| formula | case | theory | remark | log10 of the net rate per site in s⁻¹, ignoring competing reactions (150 °C) | log10 of the net rate per site in s⁻¹, ignoring competing reactions (250 °C) | log10 of the net rate per site in s⁻¹, ignoring competing reactions (350 °C) | log10 of the net rate per site in s⁻¹, ignoring competing reactions (450 °C) |
|---|---|---|---|---|---|---|---|
| methylated amorphous SiO2 (a model of SiOCH), with 2.8 Si-CH3 and 1.4 OH per nm² | reaction BuCHCH2 → C6H12(CH3)* (in which the surface's Si-C bond parts, with what it took from the surface in brackets; BuCHCH2 = 1-hexene), 1.45 nm² cell, gas at 10 Pa | transition-state theory on HSE06-D3(BJ)//r2SCAN+rVV10 | r2SCAN+rVV10 missed its lab check on sticking probabilities; one patch of a glass that a learned potential made; the slab may have a lower form; with estimated vibrations | -37.0 | -30.2 | -25.5 | -22.2 |